Computed values

compound, system, functional, remark, energy relative to the bulk rutile (P42/mnm) phase and free H2O at 0 K [meV per cation], energy of the crystal that it was cut from relative to the bulk rutile (P42/mnm) phase [meV per cation]
a free-standing (100) film of 8 cation layers cut from anatase (I41/amd) TiO2, "2×1 cell, with 7 H2O taken up on each face per 72 Å² cell", LDA on r²SCAN+rVV10 geometries, not checked against measurements; these methods wrongly put other TiO2 phases below rutile, -309.6, -35.8